When beryllium and silicon co-doped AlN, hexagonal BN-like polymorph with planarity enforced, 8.33% and 8.33% of cation sites respectively (relaxed lattice parameters and positions (zero stress), one Al$_{40}$Be$_{4}$Si$_{4}$N$_{48}$ SQS, no configurational averaging) is calculated with HSE06 on r²SCAN+rVV10 geometries (remark: not checked against measurements), the ΔE$_{VBM}$ with respect to the wurtzite phase (aligned at anion sites) is 1.05 eV and the ΔCBM vs. wurtzite, anion alignment is 0.23 eV.